Computed values

With PET-OMat-S (machine-learned potential), we obtain for Ni₂InSn₂ intermetallic in #156 (remark: without LO-TO splitting) a highest zone-center phonon frequency of 187 cm-1.

Calculations on V₂Rh₃Pt intermetallic in #65 with MACE-MPA-0 (machine-learned potential) (remark: without LO-TO splitting) yield a highest zone-center phonon frequency of 217 cm-1.

With N12, we obtain for the sodium calcium phosphide NaCaP in #216 (remark: without LO-TO splitting) a highest zone-center phonon frequency of 231 cm-1.

Calculations on Mg3MnO4 in Cmmm with MACE-MPA-0 (machine-learned potential) (remark: not the ground state; without LO-TO splitting) yield a highest zone-center phonon frequency of 525 cm-1.

Calculations on GeNi₂Pt₂Si₃ in #6 with MACE-MPA-0 (machine-learned potential) (remark: without LO-TO splitting) yield a highest zone-center phonon frequency of 368 cm-1.

With DFT (LDA), we obtain for Ag₂HgS₂Se₂Si in #42 (remark: without LO-TO splitting) a highest zone-center phonon frequency of 469 cm-1.

Calculations on Mo₄Ir intermetallic in #87 with DFT-PBEsol (remark: without LO-TO splitting) yield a highest zone-center phonon frequency of 235 cm-1.

With SevenNet-l3i5+D3(BJ) (machine-learned potential), we obtain for GaIn₂SSe₂ in #156 (remark: without LO-TO splitting) a highest zone-center phonon frequency of 278 cm-1.

Calculations on C2H6Zn in P21/c (at 4 GPa) with r²SCAN+D3(BJ) (remark: without LO-TO splitting) yield a highest zone-center phonon frequency of 3157 cm-1.

With PET-OMat-S (machine-learned potential), we obtain for CMnN₂ in #194 (remark: not the ground state; without LO-TO splitting) a highest zone-center phonon frequency of 2108 cm-1.

Calculations on B2 AgMg with DFT-PBEsol (remark: without LO-TO splitting) yield a highest zone-center phonon frequency of 210 cm-1.

Calculations on Ba₂Mg₂OSb₂ in #139 with N12 (remark: without LO-TO splitting) yield a highest zone-center phonon frequency of 363 cm-1.

Calculations on BeMg₃N₂O in #123 with DFT-HSE06 (remark: without LO-TO splitting) yield a highest zone-center phonon frequency of 1323 cm-1.

With rev-vdW-DF2, we obtain for O₆Pb₂SbTa in #148 (at 6 GPa) (remark: without LO-TO splitting) a highest zone-center phonon frequency of 747 cm-1.

With PET-OMat-S (machine-learned potential), we obtain for Hf₅MnCo₄ intermetallic in #123 (remark: without LO-TO splitting) a highest zone-center phonon frequency of 233 cm-1.

Calculations on CCaFO₃Rb in #187 with SevenNet-0 (machine-learned potential) (remark: without LO-TO splitting) yield a highest zone-center phonon frequency of 1410 cm-1.